Computed values

When an N atom (in C8H24N4Ta; bonded to 2 C and Ta; accepting an H bond from N; one of 4 alike) of the adsorbed product of the step N-H* + Ta(NMe2)5 → N-Ta(NMe2)4* + HNMe2 on TiN(111), with a full layer of NH in the places of the next N (coverage 1.08 per nm²) is calculated with r²SCAN on r²SCAN+rVV10 geometries (remark: an idealized termination; the product may have lower forms; the hole is probably overscreened in this small cell), the Bader charge of N (with the core hole, counting its charge) is -1.18 e and the adsorbate's gain of Bader electrons with the core hole (which overstates the charge transfer) is 0.50.